{"formula": "TiIr", "sg": "Pnma", "xc": "SOGGA11", "remark": "doubtful: it relaxed to a cell whose proportions differ from the given one's by over 8%", "formation energy from the elements [eV per atom]": -0.9}